Simulation summary

Compound  Space group  System  Method  Remark  Result
Pd4Zn2GaSn  P4/mmm  Al substituting for Zn (14-fold site), 1 in 8  HSE06 hybrid DFT  -  density of states within about 0.4 eV of the Fermi energy 0.280 states/eV per atom
orthorhombic Mo2BC (molybdenum boron carbide)  No. 63  nitrogen incorporated on the carbon sublattice, 1 in 8  r2SCAN meta-GGA  -  density of states within about 0.4 eV of the Fermi energy 0.381 states/eV per atom
orthorhombic TaMo3Se8  No. 44  niobium incorporated on the molybdenum sublattice (site 2 of 2), 1 in 6  rVV10  -  density of states within about 0.4 eV of the Fermi energy 0.525 states/eV per atom
rhombohedral HfZrNbN2  No. 160  boron incorporated on the nitrogen sublattice (next to 3 Hf and 3 Zr), 25% B  HSE06 hybrid DFT  -  density of states within about 0.4 eV of the Fermi energy 0.336 states/eV per atom
LaNiAl  P21/c  Ga substituting for Al, 1 in 8  DFT (PBEsol)  -  density of states within about 0.4 eV of the Fermi energy 0.633 states/eV per atom
tetragonal La2Ru3CoGa4  No. 115  neutral ruthenium vacancy defect (site 1 of 3), 30-atom cell  vdW-DF3-opt1  -  density of states within about 0.4 eV of the Fermi energy 0.750 states/eV per atom
rhombohedral In3GaP2Sb2  No. 160  zinc incorporated on the gallium sublattice, 1 in 4  r²SCAN+SOC  -  density of states within about 0.4 eV of the Fermi energy 0.116 states/eV per atom
Fe6NiPtB8  C2  -  DFT (PBEsol)  -  density of states within about 0.4 eV of the Fermi energy 0.616 states/eV per atom; spin polarization around the Fermi energy -53.25 %; maximum local spin moment 1.291 μ_B; Fe3NiB4–Fe3PtB4 mixing energy (Imm2 endmembers as reference) 4.011 meV/atom
tetragonal Sr2Pt3AgAl4  No. 115  neutral aluminum vacancy defect (site 2 of 3), 30-atom cell  HSE06 hybrid DFT  -  density of states within about 0.4 eV of the Fermi energy 0.421 states/eV per atom
trigonal Mg4Au2Ag3  No. 164  mercury incorporated on the silver sublattice (14-fold site), 1 in 12  r2SCAN meta-GGA  doubtful  density of states within about 0.4 eV of the Fermi energy 0.252 states/eV per atom
monoclinic HfGe2 (hafnium digermanide)  No. 15  arsenic incorporated on the germanium sublattice (6-fold site), 1 in 20  HSE06 hybrid DFT  -  density of states within about 0.4 eV of the Fermi energy 0.280 states/eV per atom
hexagonal Hf4ZnN2S  No. 187  selenium incorporated on the nitrogen sublattice, 1 in 8  vdW-DF3-opt1  -  density of states within about 0.4 eV of the Fermi energy 0.365 states/eV per atom
rhombohedral Cr4SnSe8  No. 166  neutral selenium vacancy defect (site 1 of 2), 26-atom cell  DFT-LDA  -  density of states within about 0.4 eV of the Fermi energy 0.379 states/eV per atom; spin polarization around the Fermi energy 82.57 %; total spin moment ms of the cell 22.15 μ_B; maximum local spin moment 3.267 μ_B
trigonal Hf2Zr2TaSe10  No. 164  neutral hafnium self-interstitial, 45-atom cell  SG4  -  density of states within about 0.4 eV of the Fermi energy 0.351 states/eV per atom
orthorhombic Pd2Au2Zn  No. 69  -  SG4  -  density of states within about 0.4 eV of the Fermi energy 0.291 states/eV per atom
tetragonal USiS  No. 129  -  v2-sregTM  -  density of states within about 0.4 eV of the Fermi energy 1.226 states/eV per atom; spin polarization around the Fermi energy 58.04 %; maximum local spin moment 1.696 μ_B